compound & symmetry & case & theory & remark & result \\
\hline
CuMoO4 & C2/c & - & DFT-PBEsol & - & total magnetic moment per atom 0.14 μB/atom \\
(110)-oriented La3ScZn4 surface & P4/mmm & 7.4 Å thick & DFT-r2SCAN & doubtful & density of states within about 0.2 eV of the Fermi energy 0.956 states/eV per atom \\
BaSrMgZnN & Pmmm & - & DFT-PBEsol & - & volume per atom 25.0 Å3/atom \\
Y2ZrN3 & I4/mmm & neutral O_i, 30 atoms per supercell & optB88-vdW & - & density of states within about 0.4 eV of the Fermi energy 0.143 states/eV per atom \\
CrGe2F6 & P-1 & - & rVV10 & - & maximum atom-resolved spin moment 3.248 μB \\
TiS & P-6m2 & Te_S, sublattice concentration 1/27 & DFT-HSE06 & - & energy of substitution 3.00 eV \\
TaWSi & P-62m & - & r²SCAN-L & - & volume per atom 15.4 Å3/atom \\
V11Fe & Immm & (001) surface, 12.4 Å film & r²SCAN+rVV10 & - & density of states within about 0.2 eV of the Fermi energy 1.273 states/eV per atom \\
ZrPt5Zn4 & P4/mmm & - & DFT-r2SCAN & - & lattice parameter along the a axis 2.907 Å; unit-cell edge length c 17.58 Å \\
BaLa2ZnS5 & I4/mcm & - & AM05 & - & computed maximum gap around the Fermi energy 1.434 eV; computed energy separation between the highest filled and lowest empty states 1.434 eV \\
M-type LuTaO4 & C2/c & Ru_Lu, sublattice concentration 1/4 & BLYP & doubtful: it includes the strain energy of another functional's geometry & energy of substitution 9.44 eV \\
AuNiBi2 & P-3m1 & neutral Va_Bi, 36 atoms per supercell & DFT-HSE06 & doubtful & density of states within about 0.4 eV of the Fermi energy 0.374 states/eV per atom \\
Ba2LaRuO6 & P-1 & Lu_Ba, sublattice concentration 1/6 & DFT-HSE06 & not the ground state; doubtful: differences from other cells or methods may come from unequal k-meshes, smearings or other settings & maximum atom-resolved spin moment 1.865 μB \\
AlPt13Pd2 & P4/mmm & distant pair & DFT-PBEsol & - & density of states within about 0.4 eV of the Fermi energy 1.252 states/eV per atom; pair binding energy (negative = bound) 0.074 eV \\
NaLaNiWO6 & P21/m & Ca_Na, sublattice concentration 1/4 & DFT-PBEsol & - & total magnetic moment per cell 7 μB; maximum atom-resolved spin moment 1.437 μB \\
(001)-oriented KMnO4 surface & Pnma & 3.7 Å thick & DFT-PBEsol & - & ionization energy 7.50 eV \\